Calculated properties

According to HISS, the (11-20) surface of Sc3Sb2S [P-3m1] (3.9 Å film) has a vacuum work function of 3.7 eV. According to r2SCAN, a neutral Mo_Ta center in a sheet of TaMoSe4 (36-atom cell) has a vacuum work function of 5.6 eV. According to r2SCAN, the (010) surface of KSr2RuO5 [Immm] (9.1 Å film) (remark: not the ground state) has a vacuum work function of 4.4 eV. According to v2-sregTM, the (101) surface of Ba4Mg3 [I4/mmm] (12.5 Å film) has a vacuum work function of 2.6 eV. At the HSE06 level, the (10-11) surface of Cu6Zn [R-3] (12.7 Å film) shows a vacuum work function of 4.2 eV. According to HISS+SOC, the (100) surface of BaInGa2Ge [C2] (9.7 Å film) has a vacuum work function of 3.7 eV. According to HSE06, the (101) surface of Mg2NbPd3 [P4/mmm] (5.6 Å film) has a vacuum work function of 3.7 eV. According to HSE06, the (010) surface of MoNiP [Pnma] (10.9 Å film) has a vacuum work function of 4.7 eV. According to r2SCAN, a (110) film of Pd2InAl (about 9 Å thick) has a vacuum work function of 4.6 eV. According to r²SCAN+SOC, the (11-20) surface of WMo3Ru4 [P-6m2] (6.9 Å film) has a vacuum work function of 4.2 eV. At the LDA level, the (111) surface of Ca2Rh6B [Fm-3m] (14.0 Å film) shows a vacuum work function of 4.2 eV. At the PBEsol+SOC level, the (0001) surface of GdCd3 [P6_3/mmc] (4.9 Å film) shows a vacuum work function of 3.9 eV.